According to r²SCAN, interstitial iron atom at a pure-edge Lomer dislocation in Si [Fd-3m] (Burgers vector 1/2⟨110⟩, line along ⟨110⟩, glide plane (001), core structure: 5/7 ring, one defect per 15.4 Å of line) (remark: this method missed its lab check; the crystal between the cell's cores is strongly sheared) has a defect–dislocation interaction energy at defect charge q = +1, with attraction counted as positive of 0.30 eV and a defect–dislocation interaction energy at defect charge q = 0, with attraction counted as positive of 0.22 eV. According to HSE06 on r2SCAN geometries, V on Si's site at the C core of the basal 30° Shockley partial in SiC [P63mc] (4H polytype, Burgers vector 1/3⟨1-100⟩, line along ⟨11-20⟩, glide plane (0001), core structure: glide set, with its core atoms paired along the line, one defect per 12.3 Å of line) (remark: the same calculation in r2SCAN missed its lab check in Si) has a defect–dislocation interaction energy at defect charge q = 0, with attraction counted as positive of 0.76 eV, a defect–dislocation interaction energy at defect charge q = +1, with attraction counted as positive of 0.40 eV and a defect–dislocation interaction energy at defect charge q = -1, with attraction counted as positive of 0.42 eV.